Calculated properties

crystal; symmetry; functional; energy of formation [eV per atom]
LuRh5; P6/mmm; r2SCAN meta-GGA; -0.3
Li5Fe4O9; C2/m; r²SCAN+U; -1.8